Calculated properties

compound & symmetry & system & method & remark & result \\
\hline
WC & P$\bar{6}$m2, no. 187 & unsupported (10$\bar{1}$0) film with a thickness of 0.76 nm, made, 6 atomic layers thick, inequivalent surfaces, C termination on top, current in the [0001] direction at 300 K & RPBE on rescaled r²SCAN geometries & not checked against measurements; a lower magnetic state may have been missed; functionals differ widely on its moments & width-normalised ballistic conductance for a chemical potential shift of -0.2 eV 8.59 G₀/nm; width-normalised ballistic conductance for a chemical potential shift of -0.1 eV 9.50 G₀/nm; width-normalised ballistic conductance for a chemical potential shift of +0.1 eV 9.99 G₀/nm; width-normalised ballistic conductance for a chemical potential shift of +0.2 eV 9.23 G₀/nm \\
NiSi & Pnma, no. 62 & unsupported (010) film with a thickness of 0.67 nm, made, [001] transport, 4 ML slab, 300 K & PBEsol on rescaled r²SCAN geometries & not checked against measurements & Sharvin conductance per unit width 4.18 G₀/nm; Sharvin conductance per unit cross section G$_{Sh}$/A 0.486 ×10¹⁵ S/m²; (G$_{bal}$/A)/(G$_{bal}$/A)_bulk 0.951; σ/σ$_{bulk}$ (same constant τ) 0.626 \\